Simulation summary

1. In3N4Sc [Pm-3m]: DFT (r2SCAN) volume 12 A^3/atom
2. LuCu4Al8 [I4/mmm]: rev-vdW-DF2 volume 15 A^3/atom
3. WMoS6 [P4mm]: DFT (r2SCAN) volume 30 A^3/atom
4. WMo [Imma]: DFT (PBEsol) volume 16 A^3/atom